DFT results

- amorphous gallium zinc oxide with an atomic Ga:Zn ratio of 1:1, Zn atom (bonded to 4 O at 1.86 to 2.00 Å), defect-free, quenched sample 4: DFT-r2SCAN (remark: such values missed their lab check; a learned potential made the glass) ⁶⁷Zn NQCC (C_Q) -13.8 MHz, asymmetry parameter of the nuclear quadrupole interaction 0.64
- amorphous Ga-Zn oxide (Ga:Zn = 1:5), Zn atom (bonded to 4 O; 3.46 Å from the defect) at an O vacancy (charge 0; the missing O was bonded to 4 Zn; nearest metals Zn at 1.3 Å, Zn at 1.7 Å, Zn at 1.8 Å, Zn at 2.9 Å and Zn at 3.5 Å): DFT-r2SCAN (remark: such values missed their lab check; a learned potential made the glass) ⁶⁷Zn NQCC (C_Q) 12.6 MHz, asymmetry parameter of the nuclear quadrupole interaction 0.53
- amorphous indium zinc oxide with an atomic In:Zn ratio of 1:5, Zn atom (bonded to 3 O and 1 H; to 4 O without the defect; 1.71 Å from the defect) at an O vacancy holding one H (charge +1; as H on metal; the missing O was bonded to 4 Zn; nearest metals Zn at 1.9 Å, Zn at 2.0 Å, Zn at 2.1 Å, Zn at 3.1 Å and Zn at 3.1 Å): HSE06 on r2SCAN geometries (remark: such values missed their lab check; a learned potential made the glass; the sign means little, as η is near 1) ⁶⁷Zn NQCC (C_Q) -13.1 MHz
- amorphous In-Ga-Zn oxide (In:Ga:Zn = 1:3:6), Zn atom (bonded to 4 O; 3.68 Å from the defect) (the lower in coupling of 2 such) at an O vacancy with one H 4.2 Å away (charge -1; as H on metal; the missing O was bonded to 1 Ga and 3 Zn; the metals nearest to the vacant site are Zn at 1.4 Å, Zn at 1.4 Å, Zn at 1.6 Å, Zn at 3.4 Å and Zn at 3.4 Å): DFT-r2SCAN (remark: such values missed their lab check; a learned potential made the glass; metals trap two of the electrons, and in HSE06 such forms are almost never as stable as charge +1) ⁶⁷Zn NQCC (C_Q) 19.5 MHz, asymmetry parameter of the nuclear quadrupole interaction 0.34
- amorphous In-Zn oxide (In:Zn = 1:2), Zn atom (bonded to 4 O; 3.72 Å from the defect) at interstitial H (charge -1; as H on metal; nearest metals Zn at 1.6 Å, Zn at 1.9 Å, In at 2.2 Å, Zn at 3.0 Å and In at 3.4 Å): LAK on r2SCAN geometries (remark: such values missed their lab check; a learned potential made the glass; usually not the lowest form at this charge) ⁶⁷Zn NQCC (C_Q) 22.3 MHz
- amorphous indium zinc oxide with an atomic In:Zn ratio of 1:3, Zn atom (bonded to 4 O at 1.94 to 2.05 Å) (the lower in coupling of 2 such), defect-free, quenched sample 5: DFT-r2SCAN (remark: such values missed their lab check; a learned potential made the glass) ⁶⁷Zn NQCC (C_Q) 13.8 MHz, asymmetry parameter of the nuclear quadrupole interaction 0.34
- amorphous indium zinc oxide with an atomic In:Zn ratio of 2:1, Zn atom (neighbours O at 1.91, 1.97, 2.04 and 2.06 Å; nearest metal Zn at 2.89 Å; 3.25 Å from the defect) at interstitial H (charge +1; as a hydroxyl; nearest metals Zn at 2.4 Å, In at 2.6 Å, In at 2.8 Å, In at 2.9 Å and In at 3.0 Å): LAK on r2SCAN geometries (remark: such values missed their lab check; a learned potential made the glass; the structure isn't a minimum in HSE06) ⁶⁷Zn NQCC (C_Q) 28.8 MHz, asymmetry parameter of the nuclear quadrupole interaction 0.77
- amorphous gallium zinc oxide with an atomic Ga:Zn ratio of 1:2, Zn atom (bonded to 4 O; 3.36 Å from the defect) at an O vacancy (charge 0; the missing O was bonded to 1 Ga and 2 Zn; nearest metals Zn at 1.3 Å, Ga at 1.6 Å, Zn at 1.7 Å, Zn at 3.4 Å and Ga at 3.5 Å): HSE06 on r2SCAN geometries (remark: such values missed their lab check; a learned potential made the glass) ⁶⁷Zn NQCC (C_Q) 28.0 MHz
- a-InGaZnO₄, Zn atom (bonded to 4 O; 3.80 Å from the defect) at an O vacancy with one H 2.2 Å away (charge -1; as H on metal; the missing O was bonded to 1 In, 1 Ga and 1 Zn; the metals nearest to the vacant site are In at 1.6 Å, Ga at 1.7 Å, Zn at 2.5 Å, Zn at 2.7 Å and Ga at 3.7 Å): LAK on r2SCAN geometries (remark: such values missed their lab check; a learned potential made the glass; metals trap two of the electrons, and in HSE06 such forms are almost never as stable as charge +1) ⁶⁷Zn NQCC (C_Q) 21.4 MHz
- amorphous mixed oxide of indium, gallium and zinc in the atomic proportions 2:1:3, Zn atom (bonded to 4 O; 3.61 Å from the defect) at interstitial H (charge -1; as H on metal; nearest metals Zn at 1.7 Å, Zn at 1.9 Å, Zn at 2.5 Å, Zn at 2.8 Å and Zn at 3.1 Å): HSE06 on r2SCAN geometries (remark: such values missed their lab check; a learned potential made the glass; usually not the lowest form at this charge; includes a lasting rearrangement of the glass; the sign means little, as η is near 1) ⁶⁷Zn NQCC (C_Q) 23.6 MHz